At the PBEsol level, ordered Ba₀.₅Sr₀.₅ZrO₃ (P4/mmm, tetragonal) (+2.4% uniaxial strain along [001], other dimensions held) shows a calculated E_gap of 3.11 eV.